{"compound": "m-HfO2", "system": "Si substituting for Hf neighboring a Hf monovacancy, charge -3, spin 1/2, about C1 symmetry, nucleus: Hf with 7 O at 2.04 to 2.24 Å, 2.21 Å from the atom with the most spin", "method": "HSE", "remark": "the isotropic part lacks core polarization", "isotropic hyperfine coupling constant of ¹⁷⁷Hf [MHz]": -18.0, "¹⁷⁷Hf anisotropic hyperfine parameter b (A∥ = a + 2b) [MHz]": -0.66}